Relaxed structures from a DFT study of CH3 adsorbed on Al/Rh-terminated RhAl(110) precovered with 5.9 P per nm²

They can include metastable forms and reference structures, such as a clean host or a free molecule. Learned potentials proposed many of the starting structures, and made any amorphous part.

A slab (Al32CH3P6Rh32), relaxed in rev-vdW-DF2 with the first 32 atoms held:
74
Lattice="10.3569 0 0 -3.4523 9.7646 0 0 0 25" pbc="T T F"
Rh 0.863 1.221 6
Al 3.452 1.221 6
Rh 6.042 1.221 6
Al 8.631 1.221 6
Al 0 3.662 6
Rh 2.589 3.662 6
Al 5.178 3.662 6
Rh 7.768 3.662 6
Rh -0.863 6.103 6
Al 1.726 6.103 6
Rh 4.315 6.103 6
Al 6.905 6.103 6
Al -1.726 8.544 6
Rh 0.863 8.544 6
Al 3.452 8.544 6
Rh 6.042 8.544 6
Al 0 0 8.114
Rh 2.589 0 8.114
Al 5.178 0 8.114
Rh 7.768 0 8.114
Rh -0.863 2.441 8.114
Al 1.726 2.441 8.114
Rh 4.315 2.441 8.114
Al 6.905 2.441 8.114
Al -1.726 4.882 8.114
Rh 0.863 4.882 8.114
Al 3.452 4.882 8.114
Rh 6.042 4.882 8.114
Rh -2.589 7.324 8.114
Al 0 7.324 8.114
Rh 2.589 7.324 8.114
Al 5.179 7.324 8.114
Rh 4.305 6.091 10.149
Rh 0.852 1.207 10.185
Rh 6.021 1.246 10.228
Rh 7.778 3.643 10.23
Rh 2.596 3.661 10.191
Rh -0.839 6.097 10.231
Al 6.935 6.085 10.25
Rh 0.839 8.548 10.227
Al 3.424 8.568 10.248
Rh 6.05 8.553 10.152
Al 3.449 1.214 10.251
Al 8.614 1.219 10.272
Al -0.003 3.664 10.253
Al 5.202 3.68 10.261
Al 1.728 6.125 10.269
Al -1.722 8.532 10.279
Al 5.174 7.322 12.103
Al 1.693 2.424 12.235
Al 3.486 4.949 12.321
Rh 4.252 9.738 12.344
Al 6.862 9.706 12.337
Rh 2.624 0.04 12.389
Al 5.163 0.029 12.446
Rh -0.843 2.476 12.368
Rh 4.326 2.475 12.359
Al -1.692 4.876 12.447
Rh 0.886 4.9 12.359
Rh 6.11 4.923 12.356
Rh 7.761 7.255 12.352
Rh 2.601 7.406 12.351
Al 6.91 2.44 12.479
Al -0.002 7.336 12.488
P 6.187 6.648 14.139
P 4.196 8.058 14.136
P 3.398 2.862 14.44
P 2.178 0.996 14.528
P 0.307 2.378 14.457
P 1.549 4.245 14.571
H 4.993 4.085 15.776
C 4.446 3.14 15.919
H 5.168 2.314 15.998
H 3.823 3.191 16.822

A slab (Al32CH3P6Rh32), relaxed in rev-vdW-DF2 with the first 32 atoms held:
74
Lattice="10.3569 0 0 -3.4523 9.7646 0 0 0 25" pbc="T T F"
Rh 0.863 1.221 6
Al 3.452 1.221 6
Rh 6.042 1.221 6
Al 8.631 1.221 6
Al 0 3.662 6
Rh 2.589 3.662 6
Al 5.178 3.662 6
Rh 7.768 3.662 6
Rh -0.863 6.103 6
Al 1.726 6.103 6
Rh 4.315 6.103 6
Al 6.905 6.103 6
Al -1.726 8.544 6
Rh 0.863 8.544 6
Al 3.452 8.544 6
Rh 6.042 8.544 6
Al 0 0 8.114
Rh 2.589 0 8.114
Al 5.178 0 8.114
Rh 7.768 0 8.114
Rh -0.863 2.441 8.114
Al 1.726 2.441 8.114
Rh 4.315 2.441 8.114
Al 6.905 2.441 8.114
Al -1.726 4.882 8.114
Rh 0.863 4.882 8.114
Al 3.452 4.882 8.114
Rh 6.042 4.882 8.114
Rh -2.589 7.324 8.114
Al 0 7.324 8.114
Rh 2.589 7.324 8.114
Al 5.179 7.324 8.114
Rh 4.307 6.083 10.145
Rh 6.057 8.559 10.146
Rh 0.861 1.223 10.2
Rh 6.033 1.237 10.23
Rh 2.587 3.663 10.2
Rh 7.767 3.651 10.226
Rh -0.853 6.107 10.226
Al 6.926 6.088 10.231
Rh 0.845 8.546 10.23
Al 3.418 8.568 10.236
Al 3.451 1.221 10.258
Al 8.616 1.222 10.268
Al -0.003 3.664 10.251
Al 5.183 3.656 10.265
Al 1.721 6.116 10.268
Al -1.72 8.542 10.266
Al 5.135 7.354 12.063
Al 1.724 2.443 12.327
Al 3.479 4.929 12.334
Rh 6.095 4.933 12.344
Rh 7.737 7.256 12.346
Rh 2.604 7.395 12.346
Rh 4.252 9.726 12.345
Al 6.87 9.725 12.333
Rh 2.607 0.009 12.363
Rh 4.312 2.422 12.362
Rh -0.867 2.465 12.354
Al -1.711 4.871 12.423
Rh 0.839 4.879 12.354
Al 5.161 0.012 12.456
Al 6.901 2.445 12.48
Al -0.005 7.326 12.48
P 6.209 6.592 14.036
P 4.163 8.041 14.147
P 2.028 0.857 14.505
P 0.117 2.204 14.498
P 3.322 2.692 14.506
P 1.412 4.039 14.499
C 6.528 6.357 15.832
H 7.42 5.724 15.937
H 5.66 5.867 16.295
H 6.703 7.335 16.303
